PBEsol predicts that Ta-doped Σ5 (210)[001] symmetric tilt grain boundary in fcc Ir (1.21 solute atoms per nm²) (remark: the same calculation in r2SCAN missed its lab check) has a lowest segregation energy E_seg,min with respect to the most stable solute site in bulk Ir (negative if bound) of -0.18 eV.